Calculated properties

According to PET-MAD-S 1.6 (machine-learned potential), delta-MoN (P6₃mc, #186) (-3% uniaxial deformation along [1-100], cell otherwise fixed) (remark: doubtful: the cells may differ in a second way, such as a distortion that only some of them made, so their differences needn't come from the stated change) has an energy relative to the unstrained cell of 2.952 meV/atom and a uniaxial stress, positive in tension of -13.03 GPa.

According to rev-vdW-DF2, marcasite-type RuSb2 (Pnnm) (-2% biaxial strain in the (001) plane) has an energy relative to the unstrained cell of 17.10 meV/atom and a mean in-plane stress, positive in tension of -6.305 GPa.

At the DFT (LDA) level, Sr₂MgWO₆ (I4/m, #87) (+1% [001] uniaxial strain) shows an energy relative to the unstrained cell of 0.720 meV/atom and a uniaxial stress, positive in tension of 2.079 GPa.

According to MEAM (force field), MgAl₂ (Fd-3m, #227) (biaxially strained by +1.5% in the (001) plane, cell otherwise fixed) has an energy relative to the unstrained cell of 3.524 meV/atom and a mean in-plane stress, positive in tension of 1.914 GPa.

According to DFT-PBE, Pt₄AlTlP₃I₃ (P3m1, #156) (-3% [0001] uniaxial strain) (remark: doubtful: it relaxed to a cell whose proportions differ from the given one's by over 8%) has an energy relative to the unstrained cell of 0.580 meV/atom and a uniaxial stress, positive in tension of -0.431 GPa.

At the GFN1-xTB (tight binding) level, Ga₃NO₃ (R-3m, #166) (+2% uniaxial deformation along [11-20], cell otherwise fixed) shows an energy relative to the unstrained cell of 2.981 meV/atom and a uniaxial stress, positive in tension of 4.118 GPa.

According to DFT-PBEsol, chalcopyrite CdSnSb₂ (-0.75% biaxial strain parallel to (001)) has an energy relative to the unstrained cell of 0.811 meV/atom and a mean in-plane stress, positive in tension of -0.388 GPa.

According to DFT-PBEsol, Hf₂Si₃C₅ (P3m1, #156) (+3% biaxial strain parallel to (11-20)) has an energy relative to the unstrained cell of 27.31 meV/atom and a mean in-plane stress, positive in tension of 11.50 GPa.

According to PET-MAD-S 1.6 (machine-learned potential), a freestanding sheet of B₂PN (uniaxially strained by -1.6% along a shortest lattice vector) has an energy relative to the unstrained cell of 5.073 meV/atom and a uniaxial stress, positive in tension of -2.736 N/m.

According to MACE-MPA-0 (machine-learned potential), In₂TeS (Fmmm, #69) (+0.5% biaxial strain parallel to (001)) has an energy relative to the unstrained cell of 0.248 meV/atom and a mean in-plane stress, positive in tension of 0.254 GPa.

At the GFN1-xTB (tight binding) level, 14H-SiC (P3m1, #156) (-1.5% biaxial strain parallel to (10-10)) shows an energy relative to the unstrained cell of 7.368 meV/atom and a mean in-plane stress, positive in tension of -7.077 GPa.

According to DFT-PBE, PbSnSTe (Pmm2) (-3% biaxial strain in the (001) plane) (remark: doubtful) has an energy relative to the unstrained cell of 14.35 meV/atom.